DFT results

Al (space group #225), (111) cleavage with Mn replacing Al atoms at the fracture plane, 3.63 Mn atoms/nm² (1 per 4 primitive surface cells), charge-neutral supercell, cleaved between atomic layers 2.30 Å apart
functional: r²SCAN
unrelaxed E_sep (opening δ = 2.2 Å): 1.790 J m-2
unrelaxed W_sep at large separation: 1.995 J m-2

amorphous HfO2 with 6.7 OH/nm², HfI4 adsorbed on a full inhibitor layer of aniline (bound by aniline + OH* → C6H6N* + H2O; 4.2 per nm²), less one molecule per cell,, lateral cell area 1.19 nm², under 10 Pa of gas
functional: transition-state theory on HSE06-D3(BJ)//r2SCAN+rVV10
remark: not checked against measurements; one patch of a glass that a learned potential made; with estimated vibrations
log10(equilibrium coverage) of the molecularly adsorbed species at 250 °C, as a fraction of sites and with reactions neglected: -4.3

gas-phase dissociative ionization e⁻ + MoO(Me-amd)2 → MoO(Me-amd)⁺ + Me-amd + 2 e⁻, Me-amd: N,N'-dimethylacetamidinato
functional: r2SCAN-D4//ωB97X-D3(BJ)
remark: not checked against measurements
0 K thermochemical limit for the reaction: 10.82 eV

amorphous Si3N4 with 4.3 NH2 and 4.3 NH per nm², HfCl4 adsorbed on a full inhibitor layer of pivalic acid (bound by tBuCOOH + NH2* → C5H9O2* + NH3; 3.4 per nm²), less one molecule per cell,, 1.16 nm² cell
functional: r2SCAN+rVV10
remark: not checked against measurements; one patch of a glass that a learned potential made; the slab has a lower form
adsorption energy for molecular (undissociated) adsorption, negative if favorable: -1.39 eV

[Ag(H2O)4]⁺(aq) + C2H3O2⁻(aq) ⇌ [Ag(C2H3O2)(H2O)2](aq) + 2 H2O, ligand, in any protonation state: acetate
functional: r2SCAN-D4/SMD//B3LYP-D4 with 12 explicit outer waters
remark: the same calculation in ωB97M-V/SMD missed its lab check; the method's mean absolute error on like measurements is 1.9 log units
log₁₀ K_bind (25 °C): 0.2

gas-phase reaction Ge(dmamp)2 + HF → GeF(dmamp) + Hdmamp, dmamp: 1-dimethylamino-2-methyl-2-propoxo
functional: r2SCAN-D4//PBE0-D3(BJ)
remark: not checked against measurements
heat of reaction at 298 K (ΔH, negative if exothermic): -36.2 kJ mol⁻¹

reaction Ru(Me-amd)2(CO)* → Ru(Me-amd)(CO)* + Me-amd* on Ru/Si-terminated CsCl-type RuSi(110), Me-amd: N,N'-dimethylacetamidinate
functional: r2SCAN+rVV10//rev-vdW-DF2
remark: the same calculation in rev-vdW-DF2 missed its lab check
ETS − EIS, with the adsorbed reactant as initial state: 0.65 eV

SiOₓ glass (x = 1.5, simulated as Si44O66), one H2O molecule, bottleneck geometry for a single cell: centre to nearest atom of the empty glass 2.11 Å, ring composition 8 Si and 6 O, shortest guest–glass separation H···O 1.64 Å
functional: PBE0-D3(BJ) on r2SCAN+rVV10 geometries
remark: not checked against measurements; the glass is a bond-switching model
overall permeation barrier along the optimal minimum-energy path (MEP) through the glass, referenced to the isolated gas species: 0.50 eV
Ea for diffusion (highest transition state on the easiest route through the glass vs. the most stable site): 1.08 eV

1T-HfS2 (space group P-3m1), interstitial Mg
functional: r2SCAN+rVV10
shortest Mg–S bond length, q = +2: 2.56 Å

gaseous MoClBr3, name: tribromochloromolybdenum
functional: binary-encounter-Bethe (BEB) theory on Hartree-Fock orbitals with an ωB97M-V threshold
remark: not checked against measurements; Hartree-Fock's electronic state may differ from DFT's
Maxwellian electron-impact ionization rate coefficient at Te = 2 eV: 4.9e-16 m³/s
Maxwellian electron-impact ionization rate coefficient at Te = 3 eV: 4e-15 m³/s
Maxwellian electron-impact ionization rate coefficient at Te = 5 eV: 2.6e-14 m³/s
Maxwellian electron-impact ionization rate coefficient at Te = 10 eV: 1.4e-13 m³/s

MoBr3 adsorbate on the silicon-terminated (112) face of tetragonal-phase MoSi2
functional: optB88-vdW//rev-vdW-DF2
remark: the same calculation in rev-vdW-DF2 missed its lab check
energy of adsorption (negative = exothermic): -4.98 eV
ΔEf (vs. Mo(s), HBr(g), H2(g)): -4.41 eV

gaseous SiH3(NHMe), name: (methylamino)silane
functional: ωB97M-V without VV10//ωB97X-D3(BJ)
permanent dipole moment: 1.24 D

a shorted capacitor of tetragonal (P4mm) BaTiO3 (001) between Pt(001) electrodes, 13 cation planes thick, ending in TiO2, fcc Pt strained to fit the film, abrupt single-domain model
functional: r2SCAN+rVV10
remark: not checked against measurements; carriers spilled into the film in r2SCAN+rVV10, so barriers and fields reflect a pinned band edge, not the interface
Pz(E = 0) of the mid-film structure: 21.4 μC/cm2
mid-film electric displacement: 20.3 μC/cm2

the gas-phase reaction W(OiPr)5 → W(OH)(OiPr)4 + propene
functional: ωB97M-V//PBE0-D3(BJ)
remark: not checked against measurements
heat of reaction at 298 K (ΔH, negative if exothermic): 67.9 kJ mol⁻¹
reaction Gibbs energy, ΔrG, at T = 298 K and p = 1 bar: 12 kJ mol⁻¹
reaction Gibbs energy, ΔrG, at T = 500 K and p = 1 bar: -28 kJ mol⁻¹
reaction Gibbs energy, ΔrG, at T = 700 K and p = 1 bar: -68 kJ mol⁻¹

a shorted capacitor of wurtzite Al0.67Sc0.33N (0001) between Pt(111) electrodes, 8 cation planes thick, ordered alloy with zigzag chains of the rarer cation, fcc Pt strained to fit the film, abrupt single-domain model, with 1/3 N removed and 1/3 O added for each outermost cation at its top interface, polarized away from the top interface
functional: r2SCAN+rVV10
remark: not checked against measurements
n-type Schottky barrier shift at the top interface with respect to the stoichiometric case: 0.14 eV

amorphous hydrogenated silicon-rich nitride (SiN:H) with 13 atomic percent hydrogen (simulation cell Si52N56H16), reaction Si-Si + H2O → Si-OH + H-Si of one molecule with one Si-Si bond, single site chosen for a low-energy TS: bond length 2.6 Å, Si under attack bound to 2 N and 2 Si, departing Si bound to 1 N and 3 Si with angles of 109°, 112° and 126° to that bond
functional: PBE0-D3(BJ) on r2SCAN+rVV10 geometries
remark: barely checked against measurements; the glass is a bond-switching model; probably about 0.2 eV too low, to judge by coupled cluster on molecules
transition state energy ETS (referenced to the free gas and pristine glass): 0.13 eV
reaction barrier measured from the molecule's most stable state beside the bond: 0.82 eV